DFT results

dissociative attachment process e + HO₂ → H + O₂⁻ in the gas phase, parent molecule: hydroperoxyl radical by ωB97M-V//ωB97X-D3(BJ) (remark: not checked against measurements) => thermodynamic threshold (T = 0 K) 1.66 eV
Si(100)-2×1:Cl, with a single Cl on every dimer atom, reaction Cl* + MoO2Cl2 → MoO2Cl3* (bound by one of its O in the place of that Cl), 1.18 nm² supercell by optB88-vdW//r2SCAN+rVV10 (remark: r2SCAN+rVV10 missed its lab check on barriers) => activation barrier from the adsorbed state 0.49 eV, TS energy relative to separated reactants 0.10 eV
SiHOH* → OH* + SiH* on Mo(111) by rev-vdW-DF2 (remark: this method missed its lab check) => transition-state energy relative to the adsorbed reactant 0.40 eV
SiCl* → Cl* + Si* on Ni/Si-terminated NiSi(111) by harmonic transition-state theory on r2SCAN+rVV10//rev-vdW-DF2 (remark: the same calculation in rev-vdW-DF2 missed its lab check on barriers) => log10 of the forward rate constant in s⁻¹ at 200 °C 5.6, log10 of the forward rate constant in s⁻¹ at 300 °C 6.8, log10 of the forward rate constant in s⁻¹ at 400 °C 7.6, lg(k_rev/s⁻¹) at 300 °C, site-normalised, unit coverages 2.9
amorphous oxide of In and Ga in the atomic ratio 2:1, In atom (bonded to 5 O at 2.04 to 2.24 Å), quenched sample no. 1, free of defects by HSE06 on r2SCAN geometries (remark: such values missed their lab check, which had only other elements; a learned potential made the glass) => ¹¹⁵In C_Q 229 MHz
a free-standing (0001) film of 6 cation layers cut from wurtzite (P63mc) GaN, 2×2 cell, with 3 × (F⁻ added on the positive face and H⁺ added on the negative face) per 35 Å² cell by LDA on r2SCAN+rVV10 geometries (remark: not checked against measurements) => surface energy per unit area (mean of both faces, relative to the crystal and free HF at 0 K) 0.13 J/m^2, excess energy over bulk wurtzite (space group P63mc) and isolated HF at 0 K 23.0 meV per cation, ΔE per surface charge pair added by HF uptake, vs. the bare slab (negative if favorable) -4.527 eV
decomposition of adsorbed RhCl(PF₃) to adsorbed RhCl and adsorbed PF₃ on Rh(111) with 4.0 preadsorbed I atoms per nm², surface cell area 1.01 nm² by optB88-vdW//rev-vdW-DF2 (remark: this method puts whole depositions too far uphill) => reaction energy E_rxn, non-interacting separate adsorbates -0.14 eV
the reaction CH2CHCH2* → CH2CHCH* + H* on Si-terminated IrSi(011) (axes b < a < c) by optB88-vdW//rev-vdW-DF2 (remark: not checked against measurements) => reaction energy E_rxn, non-interacting separate adsorbates 0.18 eV
amorphous multicomponent oxide with In, Ga and Zn cations in a mole ratio of 2:1:1, O atom (bonded to 2 In and 1 Ga; 2.59 Å from the defect) at an O vacancy (charge +2; the missing O was bonded to 2 In and 2 Zn; nearest metals Zn at 2.2 Å, Zn at 2.4 Å, In at 2.5 Å, In at 2.7 Å and Ga at 2.9 Å) by HSE06 on r2SCAN geometries (remark: such values missed their lab check; a learned potential made the glass; includes a lasting rearrangement of the glass) => ¹⁷O NMR quadrupolar coupling parameter C_Q 4.68 MHz
Al [Fm-3m], Mg on Al's site at the coherent twin boundary on (111) by r2SCAN (VASP) (remark: not checked against measurements) => segregation energy at the site closest to the fault plane (negative = bound) 0.008 eV, segregation energy at the lowest-energy site near the fault (negative = bound) -0.035 eV
4H-silicon carbide [P6₃mc], Mo incorporated on the C sublattice, 4H, C h-site, q = 0, off-site relaxed Mo, akin to an interstitial plus adjacent vacancy by PBEsol (partly with r2SCAN force constants) + T-matrix (remark: not checked against measurements; from a small supercell, whose images affect the defect strongly) => ν_res for phonon scattering 4.9 THz
a Ga vacancy near the interface of amorphous Al2O3 on amorphous InGa3Zn2O8, 2.2 Å into the amorphous InGa3Zn2O8 from interface 1 by HISS (remark: one site in one model; the defect moves or rebonds away from this site; includes a wider rearrangement of the stack; the same calculation in HSE06 missed its lab check) => thermodynamic charge-state transition energy (-1/-3) measured from the valence band top of amorphous InGa₃Zn₂O₈ 2.32 eV